Simulation summary

At the HSE06 level, a (010)-oriented ordered PbSe0.6Te0.4 surface (Immm, No. 71) (12.5 Å film) shows a valence band maximum below the vacuum level of 4.65 eV.
According to r2SCAN, a (100)-oriented CeS2 surface (P4/nmm, No. 129) (12.0 Å film) has a valence band maximum below the vacuum level of 6.60 eV.
According to PBEsol, the (100) surface of NaBeP (P4/nmm) (5.6 Å film) has a valence band maximum below the vacuum level of 3.80 eV.
According to BLYP, the (001) surface of CsO4Br (I41/amd) (7.4 Å film) has a valence band maximum below the vacuum level of 7.10 eV.
At the PBEsol level, a (100)-oriented CaAuBiSe3 surface (P2_1/m, No. 11) (15.1 Å film) shows a valence band maximum below the vacuum level of 4.77 eV.
At the PBEsol level, a 2D slab of GeO (Pca2_1, No. 29) (2 layers) shows a valence band maximum below the vacuum level of 5.27 eV.
At the HSE12 level, a 2D slab of alpha-ZrI2 (1 layer) shows a valence band maximum below the vacuum level of 4.54 eV.
According to r²SCAN+rVV10, a (11-20)-oriented Ti3Pt2NiSi3 surface (P3m1, No. 156) (4.1 Å film) has a valence band maximum below the vacuum level of 4.18 eV.
At the sX-LDA level, a (11-20)-oriented BaSrBiAt surface (R3m, No. 160) (5.0 Å film) shows a valence band maximum below the vacuum level of 3.87 eV.
According to PBEsol, a (100)-oriented AcZn2VN4 surface (I-42m, No. 121) (13.4 Å film) has a valence band maximum below the vacuum level of 5.16 eV.
According to HSE12s, a (11-20)-oriented SrAuAs surface (P-6m2, No. 187) (8.8 Å film) (remark: doubtful: this k-mesh is coarse for a metal) has a valence band maximum below the vacuum level of 3.56 eV.
At the r2SCAN level, a (100)-oriented MgPb2SSe2 surface (Imm2, No. 44) (8.1 Å film) shows a valence band maximum below the vacuum level of 4.87 eV.
According to r²SCAN+rVV10, a (001)-oriented Rb2Te5 surface (C2/m, No. 12) (15.3 Å film) has a valence band maximum below the vacuum level of 3.41 eV.
At the HSE06+D3 level, a 2D slab of SrS2O6 (R3, No. 146) (4 layers) shows a valence band maximum below the vacuum level of 9.03 eV.
According to HLE16, a (0001)-oriented RbMo3Se3 surface (P6_3/m, No. 176) (8.9 Å film) has a valence band maximum below the vacuum level of 5.16 eV.
According to r²SCAN+rVV10, a (11-20)-oriented BeZn3Se4 surface (R3m, No. 160) (5.8 Å film) has a valence band maximum below the vacuum level of 6.03 eV.